{"formula": "orthorhombic Sr2PbO4 (strontium orthoplumbate)", "sg": "Pbam", "xc": "r2SCAN", "B_0 [GPa]": 104}
{"formula": "tetragonal HfAl2Ge", "sg": "I4/mmm", "xc": "r2SCAN", "B_0 [GPa]": 118}